Calculated properties

SeTe₃TiZr, ultrathin sheet by DFT (LDA) (remark: doubtful: it includes the strain energy of another functional's geometry) => mixing enthalpy ΔH_mix with respect to ZrTiSe₄ and ZrTiTe₄ in the same 2D structure -1.380 meV/atom
Ga2Al2As3P (Pm) by DFT-PBEsol => a-axis lattice constant 6.520 Å, length of lattice vector b 3.965 Å, unit cell dimension c 6.853 Å, β angle of the conventional unit cell 90.03 °
GdS (Fm-3m), neutral S interstitial, 32-atom cell by DFT (r2SCAN) (remark: not the ground state; doubtful) => net magnetic moment of the simulation cell (spin only) 113.2 Bohr magnetons
CoTi (Pm3̄m), (110) slab, 8.3 Å film by DFT-PBEsol => specific surface energy 1.98 J/m2
face-centered cubic ruthenium, Zn at a substitutional site, 1 in 27 by DFT-PBEsol => a-axis lattice constant 3.770 Å, ⟨d⟩ from the doped site to its 12 NNs 2.709 Å, change in cell volume per atom 0.120 %
GeS₂Se₂Si (C2), neutral Ge on the Si site, 30-atom cell, from the pure elements by PET-OMAD-S (machine-learned potential) => formation energy 0.79 eV
F₂HNa₃ (C2/m), (001) slab, 12.7 Å film by DFT-PBE => E_vac − E_VBM 4.65 eV
HfN₅Ti₄ (R3̄m), Zr substitutional on Hf, 1 in 4 by DFT (r2SCAN) (remark: doubtful) => energy of substitution 0.04 eV
GeS₂ (germanium disulfide) (P4₂/nmc), ultrathin sheet, 2 layers by HSE06@PBE => calculated band gap 2.37 eV; vs experimental value: bulk GeS2 (phase not stated): band gap = 3.4 eV
Na₂NbO₆Ta (R3̄), (112̄0) slab, 11.0 Å film by DFT-PBE (remark: doubtful: it includes the strain energy of another functional's geometry) => specific surface energy 0.86 J/m2
C40 TaSi2 (P6222) by BLYP => DOS within ~0.4 eV of E_F 0.300 states/eV per atom
Pb₃SeTe₂ (P3̄m1), (101̄0) slab, 11.6 Å film by DFT-PBEsol => E_vac − E_CBM 4.17 eV